Computed values

Q: What does M11 give for Ba2Ge2AsP3 in C2, no. 5 (+1.6% uniaxial strain along [001])?
A: The theoretical bandgap energy is 4.62 eV.

Task: estimate the r²SCAN+rVV10 result for MnGe in P6/mmm, no. 191 (no spin).
Answer: density of states within about 0.4 eV of the Fermi energy 1.405 states/eV per atom and energy relative to the FM-initialized state 661.3 meV per Mn atom